{"compound": "amorphous InGaZnO4 with a low mass density of 4.75 g cm⁻³", "system": "In atom (bonded to 4 O; to 5 O without the defect; 2.29 Å from the defect) at an O vacancy (charge 0; the missing O was bonded to 2 In and 1 Ga; nearest metals Ga at 1.4 Å, In at 1.7 Å, In at 2.3 Å, Ga at 3.3 Å and Zn at 3.8 Å)", "method": "r2SCAN", "remark": "not checked against measurements; a learned potential made the glass; with the core hole its sign may differ", "ΔEB(In 1s, initial state) with respect to the pristine-film In average [eV]": 0.37, "initial-state contribution to the In 1s binding energy shift, referenced to the same atom with no defect present [eV]": 0.50}